Calculated properties

TiBiS2 (space group P-6m2, hexagonal), +5.4% shear strain between [11-20] and [0001] by PET-OMat-S (machine-learned potential) (remark: without LO-TO splitting) → highest-frequency Γ mode without LO–TO splitting 372 1/cm
AgAlSe2 (space group P3m1), +0.75% uniaxial strain along [1-100] by PBEsol (remark: without LO-TO splitting) → highest-frequency Γ mode without LO–TO splitting 359 1/cm